Computed values

compound & system & theory & remark & result \\
\hline
hydroxylated monoclinic HfO₂(-111) slab carrying 2.3 terminal OH groups, 2.3 bridging OH groups and 2.3 H₂O molecules per square nanometer of surface & surface O atom (bonded to 2 H and Hf; accepting an H bond from O, donating an H bond to N, donating an H bond to O; 0.3 Å below the adsorbate-free surface's top heavy atom) beside reacted Hf(NMe2)4 (split into C6H19HfN3 (with H from the slab, on Hf and O) and C2H7N (with H from the slab, with no bond to the surface)), 0.76 nm⁻² coverage & HSE06 ΔSCF on r2SCAN+rVV10 geometries & its lab check passed, but had no case like this; other products may be lower & O 1s core ionization energy (relative to the vacuum level of the surface with no adsorbate, calibrated using one experimental peak) 537.49 eV; O 1s BE shift from the substrate signal 2.77 eV \\
α-cristobalite SiO₂(101) surface with 4.9 single silanol groups per nm² & O atom (in Cl3HMoO2; bonded to H, O and Mo; donating an H bond to O) of the adsorbed product of the step O-MoCl4* + H2O2 → O-MoCl3(OOH)* + HCl (earlier: MoCl5 binds at O-H and loses Cl as HCl), 0.61 nm⁻² coverage & HSE06 ΔSCF on r2SCAN+rVV10 geometries & its lab check passed, but had no case like this; the product may have lower forms; less sure, as electrons probably drifted into a level that the hole pulls down & O 1s core ionization energy (relative to the vacuum level of the surface with no adsorbate, calibrated using one experimental peak) 540.34 eV; O 1s BE shift from the substrate signal 2.39 eV \\
bare Si0.5Ge0.5(100), with buckled dimers (p(2×2)) & O atom (bonded to 2 Si of the surface) of reacted O2 (split into O (on Si) and O (on Ge and Si)), coverage 0.82 per nm² & HSE06 ΔSCF on r2SCAN+rVV10 geometries & one random arrangement of the alloy; other products may be lower & O 1s core ionization energy (relative to the vacuum level of the surface with no adsorbate, calibrated using one experimental peak) 535.69 eV \\
bare bixbyite In2O3(111) & surface O atom (bonded to Mo of the adsorbate; 3.4 Å above the adsorbate-free surface's top heavy atom) beside reacted MoF6 (split into F5MoO (with O from the slab, on In) and F (on In)), coverage 0.56 per nm² & PBEsol ΔSCF on r2SCAN+rVV10 geometries & its lab check passed, but had no case like this; other products may be lower; less sure, as electrons probably drifted into a level that the hole pulls down & O 1s core ionization energy (relative to the vacuum level of the surface with no adsorbate, calibrated using one experimental peak) 537.26 eV; O 1s BE shift from the substrate signal 2.15 eV \\
amorphous Al2O3 with 7.2 F per nm² & surface O atom (bonded to O and 3 Al; 3.6 Å below the adsorbate-free surface's top heavy atom) beside reacted F2 (split into 2 × F (on Al)), coverage 0.90 per nm² & HSE06 ΔSCF on r2SCAN+rVV10 geometries & its lab check passed, but had no case like this; one small patch, and a learned potential made the glass; the surface is metastable, as it has a lower form; other products may be lower; less sure, as electrons probably drifted into a level that the hole pulls down & O 1s core ionization energy (relative to the vacuum level of the surface with no adsorbate, calibrated using one experimental peak) 539.54 eV; O 1s BE shift from the substrate signal 1.82 eV \\
AlN(0001) with three OH and one H₂O per four outermost Al atoms, one on each & surface O atom (bonded to H and Al; accepting an H bond from O; level with the adsorbate-free surface's top heavy atom; one of 2 alike) beside reacted Hf(NMe2)4 (turned into C8H26HfN4 (with H2 from the slab, on O)), 1.00 nm⁻² coverage & HSE06 ΔSCF on r2SCAN+rVV10 geometries & its lab check passed, but had no case like this; the slab has an unscreened polarization field; the surface is metastable, as it has a lower form; the slab's own field lowers the top's lines by roughly 0.55 eV against the substrate's; other products may be lower & O 1s core ionization energy (relative to the vacuum level of the surface with no adsorbate, calibrated using one experimental peak) 535.95 eV \\
(2×1)-reconstructed Ge(100) surface with one Ge–OH and one Ge–H per dimer, all Ge–OH on the same side of the row & surface O atom (bonded to H, and to B of the adsorbate; donating an H bond to O; 0.5 Å above the adsorbate-free surface's top heavy atom) beside reacted BCl3 (split into BCl2HO (with OH from the slab, with no bond to the surface) and Cl (on Ge)), 0.78 nm⁻² coverage & HSE06 ΔSCF on r2SCAN+rVV10 geometries & its lab check passed, but had no case like this; other products may be lower & O 1s core ionization energy (relative to the vacuum level of the surface with no adsorbate, calibrated using one experimental peak) 536.97 eV \\
bare (0001)-oriented β-Si₃N₄ surface & O atom (in CO; bonded to C) of reacted Mo(CO)6 (split into C5MoO5 (on N and Si) and CO (on N and Si)), 0.67 nm⁻² coverage & r2SCAN ΔSCF on r2SCAN+rVV10 geometries & its lab check passed, but had no case like this; the surface is metastable, as it has a lower form; other products may be lower; less sure, as electrons probably drifted into a level that the hole pulls down & O 1s core ionization energy (relative to the vacuum level of the surface with no adsorbate, calibrated using one experimental peak) 536.65 eV \\